Simulation summary

TlNO2 [P21] was studied in GGA-PBEsol, where its cell volume per atom equals 17.0 A^3/atom.